At the r2SCAN+D3(BJ) level, HfPtTe4 (P2/m) (pressurized to 2 GPa) shows a lattice parameter a of 6.152 Å, a unit cell dimension b of 3.979 Å, a unit-cell parameter c of 6.681 Å, a ρ_calc of 8.978 g/cm³, a nearest-neighbor distance averaged over all atoms of 2.745 Å and a shortest Te–neighbor distance in the first coordination shell of 2.696 Å. At the PBE level, ordered Mg0.25Zn0.75O (P3m1) (-2.25% (10-10) biaxial strain) shows a lattice parameter a of 3.333 Å, a unit-cell parameter c of 20.57 Å, a ρ_calc of 4.889 g/cm³, a nearest-neighbor distance averaged over all atoms of 1.985 Å, a shortest O–neighbor distance in the first coordination shell of 1.972 Å and a maximum first-shell O–neighbour separation r_max of 2.005 Å. According to PBEsol, NaAuCl2 (Amm2) has a lattice parameter a of 3.849 Å, a unit cell dimension b of 3.624 Å, a unit-cell parameter c of 12.32 Å, a ρ_calc of 5.619 g/cm³ and a nearest-neighbor distance averaged over all atoms of 2.646 Å. According to PBE+D3(BJ), W3SnSe5Te3 (Pm) (-1.5% uniaxial strain along [010]) has a lattice parameter a of 6.275 Å, a unit cell dimension b of 3.389 Å, a unit-cell parameter c of 12.94 Å, a ρ_calc of 8.733 g/cm³, a nearest-neighbor distance averaged over all atoms of 2.600 Å and a shortest W–neighbor distance in the first coordination shell of 2.523 Å. At the PBE level, Ti2MnCo3 (Pmma) shows a lattice parameter a of 4.143 Å, a unit cell dimension b of 2.971 Å and a unit-cell parameter c of 12.47 Å. According to PBE, SnSiO4 (P21) (at 4.5 GPa) has a lattice parameter a of 4.915 Å, a unit cell dimension b of 4.221 Å, a unit-cell parameter c of 7.711 Å, a ρ_calc of 4.377 g/cm³, a nearest-neighbor distance averaged over all atoms of 1.750 Å and a shortest Si–neighbor distance in the first coordination shell of 1.623 Å. According to PBE, ScAlN2 (P4/mmm) has a lattice parameter a of 3.063 Å, a unit-cell parameter c of 4.352 Å, a ρ_calc of 4.066 g/cm³ and a nearest-neighbor distance averaged over all atoms of 2.166 Å. At the PBE level, α-Zn3P2 (P42/nmc) (+1.6% biaxial strain in the (001) plane) shows a lattice parameter a of 8.255 Å, a unit-cell parameter c of 11.25 Å, a ρ_calc of 4.471 g/cm³, a nearest-neighbor distance averaged over all atoms of 2.375 Å, a shortest Zn–neighbor distance in the first coordination shell of 2.347 Å and a maximum first-shell Zn–neighbour separation r_max of 2.641 Å. In the lab, unstrained Zn3P2 (tetragonal, P42/nmc) shows a = 8.1, c = 11.45 Å and a density of 4.55 g/cm³ (286 K). According to PBEsol, CuSn (P6/mmm) has a lattice parameter a of 5.348 Å, a unit-cell parameter c of 4.548 Å, a ρ_calc of 8.060 g/cm³, a nearest-neighbor distance averaged over all atoms of 2.699 Å, a shortest Sn–neighbor distance in the first coordination shell of 2.674 Å and a maximum first-shell Sn–neighbour separation r_max of 3.088 Å. According to PBEsol, Al3As2Sb (Imm2) has a lattice parameter a of 4.134 Å, a unit cell dimension b of 12.39 Å, a unit-cell parameter c of 5.835 Å, a ρ_calc of 3.918 g/cm³, a nearest-neighbor distance averaged over all atoms of 2.492 Å and a shortest Sb–neighbor distance in the first coordination shell of 2.627 Å. According to LDA, η2-AlCu (C2/m) (+1.2% (001) biaxial strain) has a lattice parameter a of 11.99 Å, a unit cell dimension b of 4.071 Å, a unit-cell parameter c of 6.764 Å, a ρ_calc of 5.588 g/cm³, a nearest-neighbor distance averaged over all atoms of 2.436 Å and a shortest Al–neighbor distance in the first coordination shell of 2.366 Å. Experiment gives unstrained AlCu (η, C2/m) a density of 5.31 g/cm³. According to PBEsol, ordered SnS0.5Se0.5 (R-3m) (pressurized to 0.5 GPa) has a lattice parameter a of 4.121 Å, a unit-cell parameter c of 20.14 Å, a ρ_calc of 5.859 g/cm³ and a nearest-neighbor distance averaged over all atoms of 2.892 Å. According to PBEsol, InAlPSb (Pmm2) (at 0.5 GPa) has a lattice parameter a of 5.230 Å, a unit cell dimension b of 5.224 Å, a unit-cell parameter c of 3.145 Å, a ρ_calc of 5.693 g/cm³, a nearest-neighbor distance averaged over all atoms of 2.692 Å and a shortest In–neighbor distance in the first coordination shell of 2.666 Å. At the PBE level, AuCu3Sn4 (P2/m) shows a lattice parameter a of 5.222 Å, a unit cell dimension b of 4.276 Å, a unit-cell parameter c of 7.348 Å, a ρ_calc of 8.728 g/cm³, a nearest-neighbor distance averaged over all atoms of 2.664 Å and a conventional-cell β of 90.27 degrees. At the r²SCAN level, ZrTi3Si4 (Cmc21) shows a lattice parameter a of 7.355 Å, a unit cell dimension b of 10.17 Å, a unit-cell parameter c of 6.657 Å, a ρ_calc of 4.632 g/cm³ and a nearest-neighbor distance averaged over all atoms of 2.495 Å. According to PBE+D3(BJ), Sn3S5Se (P3m1) has a lattice parameter a of 3.696 Å, a unit-cell parameter c of 17.51 Å, a ρ_calc of 4.773 g/cm³, a nearest-neighbor distance averaged over all atoms of 2.602 Å, a shortest Se–neighbor distance in the first coordination shell of 2.687 Å and a maximum first-shell Se–neighbour separation r_max of 2.687 Å. According to r²SCAN, TiWO5 (Amm2) (+1.2% biaxial strain in the (001) plane) has a lattice parameter a of 3.807 Å, a unit cell dimension b of 3.849 Å, a unit-cell parameter c of 12.63 Å, a ρ_calc of 5.596 g/cm³, a nearest-neighbor distance averaged over all atoms of 1.895 Å and a shortest O–neighbor distance in the first coordination shell of 1.808 Å. At the PBE level, alane (R-3c) (+2% [0001] uniaxial strain) (remark: doubtful) shows a lattice parameter a of 4.452 Å. As measured, unstrained AlH3 (α, R-3c) has a = 4.449, c = 11.804 Å. At the PBE level, Pb2ZrTiO6 (P4/mmm) (at 9 GPa) shows a lattice parameter a of 4.032 Å, a unit-cell parameter c of 7.983 Å, a ρ_calc of 8.309 g/cm³, a nearest-neighbor distance averaged over all atoms of 2.131 Å, a shortest Pb–neighbor distance in the first coordination shell of 2.767 Å and a maximum first-shell Pb–neighbour separation r_max of 2.909 Å. According to PBE, In3N2P (Cm) has a lattice parameter a of 14.00 Å, a unit cell dimension b of 3.773 Å, a unit-cell parameter c of 9.020 Å, a ρ_calc of 5.849 g/cm³, a nearest-neighbor distance averaged over all atoms of 2.255 Å and a conventional-cell β of 106.0 degrees. According to PBE+U, ordered In0.5Al0.5VO4 (P-3m1) has a lattice parameter a of 5.600 Å and a unit-cell parameter c of 5.741 Å. At the PBEsol level, Au2PbPSb (Amm2) (+1.2% [010] uniaxial strain) shows a lattice parameter a of 11.92 Å, a unit cell dimension b of 3.562 Å, a unit-cell parameter c of 11.98 Å, a ρ_calc of 9.848 g/cm³, a nearest-neighbor distance averaged over all atoms of 2.487 Å and a shortest Sb–neighbor distance in the first coordination shell of 2.490 Å. According to PBEsol, Ti3NbCo8 (P-4m2) has a lattice parameter a of 4.644 Å, a unit-cell parameter c of 6.568 Å, a ρ_calc of 8.300 g/cm³, a nearest-neighbor distance averaged over all atoms of 2.444 Å, a shortest Ti–neighbor distance in the first coordination shell of 2.690 Å and a maximum first-shell Ti–neighbour separation r_max of 2.862 Å. According to PBEsol, CsCl-type LiAg (Pm-3m) has a lattice parameter a of 3.109 Å, a ρ_calc of 6.342 g/cm³, a nearest-neighbor distance averaged over all atoms of 2.693 Å, a shortest Ag–neighbor distance in the first coordination shell of 2.693 Å and a maximum first-shell Ag–neighbour separation r_max of 2.693 Å. Experimentally, it has a = 3.168 Å (CsCl type) and a density of 5.99 g/cm³ (CsCl type). According to r²SCAN, Ag2NiAl (P3m1) (pressurized to 2.5 GPa) has a lattice parameter a of 2.821 Å, a unit-cell parameter c of 8.508 Å, a ρ_calc of 8.538 g/cm³, a nearest-neighbor distance averaged over all atoms of 2.551 Å and a mean distance between the nickel site and the 3 closest atoms of 2.383 Å. According to PBEsol, Y3Sc2InN6 (Cm) (+1% biaxial strain in the (001) plane) has a lattice parameter a of 14.60 Å, a unit cell dimension b of 3.371 Å, a unit-cell parameter c of 6.623 Å, a ρ_calc of 5.827 g/cm³, a nearest-neighbor distance averaged over all atoms of 2.297 Å and a shortest In–neighbor distance in the first coordination shell of 2.295 Å. According to PBE, TiW (Cmmm) (+1.2% [001] uniaxial strain) has a lattice parameter a of 3.159 Å, a unit cell dimension b of 4.529 Å, a unit-cell parameter c of 4.541 Å, a ρ_calc of 11.84 g/cm³, a nearest-neighbor distance averaged over all atoms of 2.761 Å and a shortest Ti–neighbor distance in the first coordination shell of 2.761 Å. According to rev-vdW-DF2, NbWTe4 (P-6m2) (+3.6% uniaxial strain along [1-100]) has a lattice parameter a of 3.691 Å, a unit-cell parameter c of 13.78 Å, a ρ_calc of 8.229 g/cm³, a nearest-neighbor distance averaged over all atoms of 2.770 Å, a shortest Nb–neighbor distance in the first coordination shell of 2.793 Å and a maximum first-shell Nb–neighbour separation r_max of 2.818 Å. At the PBEsol level, SiGa (I-4m2) (remark: doubtful) shows a lattice parameter a of 4.958 Å and a nearest-neighbor distance averaged over all atoms of 2.569 Å. At the PBE+D3(BJ) level, 1T-hafnium diselenide (-1% (0001) biaxial strain) shows a lattice parameter a of 3.678 Å, a unit-cell parameter c of 6.101 Å, a ρ_calc of 7.816 g/cm³, a nearest-neighbor distance averaged over all atoms of 2.659 Å, a shortest Hf–neighbor distance in the first coordination shell of 2.659 Å and a maximum first-shell Hf–neighbour separation r_max of 2.659 Å. Experimentally, unstrained HfSe2 (CdI2 type, P-3m1) has a = 3.748 Å. Experimentally, unstrained HfSe2 (P-3m1) has a density of 7.46 g/cm³. According to r²SCAN, Co2PtNiSi4 (Pm) (+2.4% [010] uniaxial strain) has a lattice parameter a of 5.110 Å, a unit cell dimension b of 3.416 Å, a unit-cell parameter c of 5.778 Å, a ρ_calc of 7.968 g/cm³, a nearest-neighbor distance averaged over all atoms of 2.281 Å and a shortest Ni–neighbor distance in the first coordination shell of 2.325 Å. At the PBEsol level, lead metastannate (I4/m) (-3% (001) biaxial strain) shows a lattice parameter a of 12.80 Å, a unit-cell parameter c of 3.990 Å, a ρ_calc of 7.598 g/cm³, a nearest-neighbor distance averaged over all atoms of 2.035 Å, a shortest Sn–neighbor distance in the first coordination shell of 1.949 Å and a maximum first-shell Sn–neighbour separation r_max of 2.219 Å. As measured, unstrained PbSnO3 (phase not stated) has a density of 8.1 g/cm³.